Computed values

Task: estimate the r²SCAN shifted to the HSE06 gap result for monoclinic O₄Rb₂Te in C2/m.
Answer: refractive index extrapolated to infinite wavelength 1.64, clamped-ion dielectric permittivity ε(∞) 2.70, index of refraction at 589 nm 1.67, optical birefringence (λ → ∞) 0.015, birefringence at 589 nm 0.016 and Abbe number 38

Q: What does r²SCAN+rVV10 give for CaAuBi in R3m?
A: The electronic density of states at the Fermi level N(EF) is 0.21 per eV per atom.

Q: What does r²SCAN+U give for Eu3MnO6 in R-3?
A: The Eu 5d contribution to N(EF) in states per eV per Eu atom is 0.038, the Eu 4f contribution to N(EF) in states per eV per Eu atom is 2.54, the Mn 3d contribution to N(EF) in states per eV per Mn atom is 0.038 and the O 2p contribution to N(EF) in states per eV per O atom is 0.069.

Q: What does r2SCAN give for ZrCo2Ni in Cmcm?
A: The Zr 4d contribution to N(EF) in states per eV per Zr atom is 0.36, the Co 3d contribution to N(EF) in states per eV per Co atom is 0.81 and the Ni 3d contribution to N(EF) in states per eV per Ni atom is 0.30.

Task: estimate the r2SCAN result for tetragonal AgMg₅Pd₄ in P4/mmm.
Answer: electron occupation of the 4d subshell per palladium atom 9.7, EF-referenced center of mass of the occupied Pd 4d partial DOS -3.23 eV, electron occupation of the 4d subshell per silver atom 9.9 and EF-referenced center of mass of the occupied Ag 4d partial DOS -5.36 eV

Q: What does r2SCAN give for orthorhombic AmCu₃O₇RaSr in Pmm2?
A: The ΔEf is -1.93 eV per atom.

Q: What does r2SCAN give for cubic PRhRu in F4̄3m?
A: The ε′(633 nm) is -3.6 and the ε″(633 nm) is 11.

Task: estimate the r²SCAN+rVV10 result for hexagonal CsPo₂U in P6₃/mmc.
Answer: U spin moment magnitude (with SOC) 2.73 μ_B and net spin magnetisation including spin-orbit coupling 2.92 μB per formula unit

Q: What does r2SCAN give for K2NaPaO4 in P2/m?
A: The electron effective mass m* is 6.50 m_e.

Task: estimate the r2SCAN result for RbBrF2 in P63/mmc.
Answer: valence-band separation Ev1 − Ev2 0.00 eV

Task: estimate the r²SCAN+rVV10 result for monoclinic AgNaSe₃Te in P2₁/m.
Answer: principal component of the electric field gradient at the tellurium site -7.04 ×10²¹ V/m² and asymmetry parameter of the electric field gradient at Te 0.30

Q: What does r2SCAN give for tetragonal BaIn₆Pd₄ in I4̄2m?
A: The ε′(633 nm) is -0.25 and the ε″(633 nm) is 28.

Task: estimate the r²SCAN+rVV10 result for monoclinic I₆InLi₂Tl₃ in C2/m.
Answer: principal component of the electric field gradient at the lithium site -0.051 ×10²¹ V/m², asymmetry parameter of the electric field gradient at Li 0.27, modulus of the lithium nuclear quadrupole coupling e²Qq/h 0.049 MHz, highest nuclear quadrupole resonance frequency of lithium 0.025 MHz, principal component of the electric field gradient at the indium site 2.64 ×10²¹ V/m² and asymmetry parameter of the electric field gradient at In 0.49

Task: estimate the r2SCAN result for SrMgAg2Sn2 in P-3m1.
Answer: ε′(633 nm) 3.6 and ε″(633 nm) 9.8

Q: What does r²SCAN+rVV10 give for triclinic Ag₂CdCl₆Pd in P1?
A: The valence-band separation Ev1 − Ev2 is 0.14 eV.

Task: estimate the r2SCAN result for SrCu2 in I41/amd.
Answer: product of resistivity and electron mean free path along the least favourable axis 23.7 ×10⁻¹⁶ Ω m²